Calculated properties

With r2SCAN, we obtain for tetragonal ordered Hg0.2Zn0.8Te (I-4) a ρ_calc of 6.13 g/cm³, a ΔE vs. competing phases of 4 meV atom⁻¹ and a cohesive energy per atom of 2.26 eV/atom.
Calculations on CsPt4Si4 (I4/m) with r2SCAN yield a ρ_calc of 9.86 g/cm³, a ΔE vs. competing phases of 82 meV atom⁻¹, a cohesive energy per atom of 5.26 eV/atom and a N(E_F) of 0.23 per eV per atom.
Calculations on triclinic ThP2O7 (P1) with r2SCAN yield a ρ_calc of 3.91 g/cm³ and a cohesive energy per atom of 6.23 eV/atom. Measurements on ThP2O7 (α, cubic, Pa-3) find a density of 4.06 g/cm³ (powder).
With r2SCAN, we obtain for tetragonal IrCu2Zn5 (P4/mmm) a ρ_calc of 10.28 g/cm³, a ΔE vs. competing phases of 40 meV atom⁻¹, a cohesive energy per atom of 2.95 eV/atom and a N(E_F) of 0.34 per eV per atom.
Calculations on tetragonal Ca2CuAlO3S (P4/nmm) with r2SCAN yield a ρ_calc of 4.08 g/cm³, a ΔE vs. competing phases of 8 meV atom⁻¹ and a cohesive energy per atom of 5.50 eV/atom.
With r2SCAN, we obtain for tetragonal ScPt5Si (P4/mmm) a ρ_calc of 15.89 g/cm³, a ΔE vs. competing phases of -26 meV atom⁻¹, a cohesive energy per atom of 6.32 eV/atom and a N(E_F) of 0.31 per eV per atom.
Calculations on trigonal BAsO3 (P-3) with r²SCAN+rVV10 yield a ρ_calc of 3.19 g/cm³, a ΔE vs. competing phases of 104 meV atom⁻¹ and a cohesive energy per atom of 5.42 eV/atom.
Calculations on rhombohedral (H3O)NO3 (R3) with r²SCAN+rVV10 yield a ρ_calc of 1.92 g/cm³, a ΔE vs. competing phases of 9 meV atom⁻¹ and a cohesive energy per atom of 3.63 eV/atom. In experiments on (H3O)NO3 (orthorhombic, Pna21), the density is 1.816 g/cm³ (single crystal, 85 K, measured density).
Calculations on trigonal W35C37H (P3m1) (non-spin-polarized) with r2SCAN yield a ρ_calc of 15.24 g/cm³, a cohesive energy per atom of 7.78 eV/atom and a N(E_F) of 0.151 per eV per atom.
With r2SCAN, we obtain for orthorhombic Zn(OH)2 (P212121) a ρ_calc of 3.18 g/cm³, a ΔE vs. competing phases of 1 meV atom⁻¹ and a cohesive energy per atom of 3.63 eV/atom. In experiments on it, the density is 3.05 g/cm³ (orthorhombic, 298 K).
Calculations on Li2Te2O5 (P21/c) with r2SCAN yield a ρ_calc of 4.54 g/cm³, a ΔE vs. competing phases of -4 meV atom⁻¹ and a cohesive energy per atom of 3.97 eV/atom.
With r²SCAN+U+rVV10, we obtain for triclinic LiCuO2 (P-1) (non-spin-polarized) a ρ_calc of 4.50 g/cm³.